Computed values

1. 2H-moly disulfide [#194], complex formed by oxygen substituting for sulfur and nitrogen substituting for sulfur, 2H structure, cell fixed at measured values, net charge -1, local symmetry C_3v: r2SCAN mean N–Mo distance (defect N to 3 Mo neighbours) 2.017 Å, mean O–Mo distance (defect O to 3 Mo neighbours) 2.077 Å, total spin magnetic moment 0 μ_B